First-principles data

1. YTa₃O₉ (space group P2₁/m), neutral O-site vacancy: DFT (r2SCAN) vacancy-induced Δμ_tot 1.63 Bohr magnetons